BiSc(BO3)2 [R-3], holes
functional: HSE06 + SOC
Seebeck coefficient at 300 K and a carrier concentration of 1e+18 cm⁻³: 727 μV/K
Seebeck coefficient at 300 K and a carrier concentration of 1e+19 cm⁻³: 528 μV/K
Seebeck coefficient at 300 K and a carrier concentration of 1e+20 cm⁻³: 332 μV/K
Seebeck coefficient at 300 K and a carrier concentration of 1e+21 cm⁻³: 147 μV/K

BiSrO3 [P21/c], positive charge carriers (holes)
functional: r²SCAN + SOC
remark: The undoped crystal's own electrons and holes change the coefficient by 10 μV/K or more up to 10¹⁸ per cm³ at 600 K and up to 10¹⁹ at 900 K, and the second set's often at heavier doping and lower temperature too. Those values, of which some even have their sign reversed, hang on the gap, and on giving electrons and holes the same relaxation time. r2SCAN usually makes a gap too narrow. HSE06 gives these bands a gap of 1.06 eV
Seebeck coefficient at 900 K and a carrier concentration of 1e+18 cm⁻³: -80 μV/K
Seebeck coefficient at 900 K and a carrier concentration of 1e+19 cm⁻³: 326 μV/K
Seebeck coefficient at 900 K and a carrier concentration of 1e+20 cm⁻³: 347 μV/K
Seebeck coefficient at 900 K and a carrier concentration of 1e+21 cm⁻³: 153 μV/K

Cu3AsSe4 [P-43m]
functional: DFT-r2SCAN
volume: 21.4 Å³ per atom

lithium vanadium fluorophosphate [P-1]
functional: DFT-HSE06
ion-clamped dielectric constant: 2.94
index of refraction (n): 1.71
birefringence magnitude: 0.116
R (below Eg): 0.069
αe: 8.18 Å³ per formula unit

CaSbAsO6 [P-31c], CB electrons
functional: r²SCAN + SOC
maximum PF/τ at 300 K: 2.8 ×10¹⁰ W/(m K² s)
maximum PF/τ at 600 K: 7.7 ×10¹⁰ W/(m K² s)
maximum PF/τ at 900 K: 14 ×10¹⁰ W/(m K² s)

NaBa3NbO6 [R-3c], at 300 K
functional: DFT-r2SCAN
phonon frequency below which 50% of the heat is carried: 44 1/cm
phonon frequency below which 90% of the heat is carried: 137 1/cm

ZrCuBiS4 [Imma], positive charge carriers (holes)
functional: r²SCAN + SOC
remark: The undoped crystal's own electrons and holes change the coefficient by 10 μV/K or more up to 10¹⁹ per cm³ at 600 K and up to 10²⁰ at 900 K, and the second set's often at heavier doping and lower temperature too. Those values, of which some even have their sign reversed, hang on the gap, and on giving electrons and holes the same relaxation time. r2SCAN usually makes a gap too narrow. HSE06 gives these bands a gap of 0.87 eV
Seebeck coefficient at 300 K and a carrier concentration of 1e+18 cm⁻³: 472 μV/K
Seebeck coefficient at 300 K and a carrier concentration of 1e+19 cm⁻³: 284 μV/K
Seebeck coefficient at 300 K and a carrier concentration of 1e+20 cm⁻³: 133 μV/K
Seebeck coefficient at 300 K and a carrier concentration of 1e+21 cm⁻³: 40 μV/K

strontium tetrafluoroborate [P-3m1], positive charge carriers (holes)
functional: HSE06 + SOC
remark: The holes are so heavy that they may hop rather than move in bands, which the calculation assumes
maximum PF/τ at 300 K: 12 ×10¹⁰ W/(m K² s)
maximum PF/τ at 600 K: 15 ×10¹⁰ W/(m K² s)
maximum PF/τ at 900 K: 14 ×10¹⁰ W/(m K² s)